Simulation summary

compound  symmetry  lab value  functional  remark  ΔHf [eV atom⁻¹]
Zn4CI4  I4/mmm  -  DFT-LDA  -  0.14
Co2RuSi6  P-3m1, no. 164  -  r2SCAN meta-GGA  -  -0.36
AlAs5Ga5Sb  P3m1, no. 156  -  MACE-MPA-0 (machine-learned potential)  -  -0.32
HfTi3Si8  Amm2  -  GGA-PBEsol  doubtful: it includes the strain energy of another functional's geometry  -0.65
B4InP5  R3m, no. 160  -  PET-OMat-S (machine-learned potential)  doubtful: it includes the strain energy of another functional's geometry  -0.20
CN2NbTa2  Pm, no. 6  -  MACE-MPA-0 (machine-learned potential)  -  -0.72
MoSe4Sn  P-6m2, no. 187  -  optB88-vdW  -  -0.27
HfO8SiZr2  C222, no. 21  -  GGA-PBEsol  -  -3.21
Ga2SSe  P-3m1, no. 164  -  DFT-LDA  doubtful: it includes the strain energy of another functional's geometry  -0.62
delta1-MoN  -  MoN (phase not stated): formation enthalpy -70 kJ/mol  RPBE  -  -0.16
Ba2FeO3  C2/c, no. 15  -  PBE+U  -  -2.47
Co2NiTa  Pmm2, no. 25  -  GGA-PBE  -  -0.09
In5BN4P2  P3m1  -  TPSS  doubtful: it includes the strain energy of another functional's geometry  0.11
Se4SnTi  P2/m, no. 10  -  rVV10  -  -0.64
Cs3F5Mn  P4/mbm, no. 127  -  PBE+U  -  -2.85
S2SnZn  P4/mmm, no. 123  -  GGA-PBEsol  -  -0.24